DFT results

formula; space group; functional; result
Sc2Se2Te; #71; DFT-r2SCAN; "lattice constant a 3.984 Å; lattice constant b 5.376 Å; lattice constant c 12.67 Å; density 4.595 g/cm³; mean distance to the nearest neighbour 2.742 Å; shortest distance from Se to its first shell of neighbours 2.699 Å"
HfGa2; #63; DFT (LDA); density of states within about 0.2 eV of the Fermi level 0.532 states/eV per atom